Simulation summary

Calculations on P-3m1 TiSe2(0001) on Pm-3m ZrRu(111) with r²SCAN+rVV10 yield an interface separation energy of 2.30 J/m², a minimum distance across the interface d_min of 2.43 Å and a contact potential difference Φ(TiSe2) − Φ(ZrRu) of 1.35 eV.